{"formula": "CuPt-ordered In0.5Al0.5P", "xc": "HSEsol", "ΔE_f [eV/atom]": -0.5}
{"formula": "LiMgNi2B2", "sg": "P6222", "case": "no spin", "xc": "r2SCAN", "ΔE_f [eV/atom]": -0.3}